DFT results

A (11$\bar{2}$0)-oriented surface of GaInNAs in P3m1 (7.5 Å thick film) was studied in r2SCAN, where its ionization potential equals 5.29 eV.
Within r2SCAN+D3(BJ), As$_{\mathrm{S}}$ (next to 2 Sn and 1 Zr) in Sn$_2$TiZrS$_8$ in P2/m (1 out of 16) is found to have a unit-cell edge length a of 6.335 Å, a unit-cell edge length b of 3.599 Å, a lattice constant c of 11.72 Å, a mean dopant-site bond length (CN = 3) of 2.757 Å and a relative change in volume per atom of 0.362 %.